Calculated properties

Compound	Symmetry	System	Functional	Remark	Result	experiment
Mg$_{5}$P$_{4}$Sr	P$\bar{3}$m1, no. 164	(11$\bar{2}$0) face, 4.2 Å film	HISS	-	electron affinity (EA) 2.63 eV	-
Co$_{2}$Ge$_{2}$Pd	P4/mbm, no. 127	-	HISS	-	average DOS within approximately ±0.2 eV of the Fermi level 0.356 states/eV per atom	-
zirconium(IV) oxide	P4$_{2}$/nmc, no. 137	Mo atom occupying a Zr lattice site, 1 in 8	DFT (PBEsol)	doubtful	calculated largest gap near E$_{F}$ 2.373 eV	undoped ZrO2 (tetragonal, P42/nmc): band gap 5.8 eV
CaIr$_{2}$Zn$_{4}$	I4/mmm, no. 139	(101) face, 8.2 Å film	DFT-LDA	-	electron work function 4.18 eV	-
SrPdRhGe2	#129	Ge_Pd^{×} defect, 30-atom cell	HSEsol	-	average DOS within approximately ±0.4 eV of the Fermi level 0.286 states/eV per atom	-
zinc metatitanate	P$\bar{1}$, no. 2	(001) face, 10.0 Å film	r²SCAN+D3(BJ)	-	electron affinity (EA) 4.17 eV	-
Al$_{3}$Cu$_{4}$GaY$_{2}$	P$\bar{4}$m2, no. 115	-	DFT-LDA	-	average DOS within approximately ±0.4 eV of the Fermi level 0.492 states/eV per atom	-
SiW$_{2}$	P$\bar{3}$1m, no. 162	-	r2SCAN meta-GGA	-	optical reflectivity at a wavelength of 589 nm 49.50 %; index of refraction at 589 nm 4.481; index of refraction at 193 nm 1.610; k (193 nm) 2.651	-